DFT results

1. ZrTe₄ [No. 124]: r2SCAN+rVV10 magnetic moment 0.00 μ_B/atom
2. perovskite BaZrS₃: r2SCAN+rVV10 magnetic moment 0.00 μ_B/atom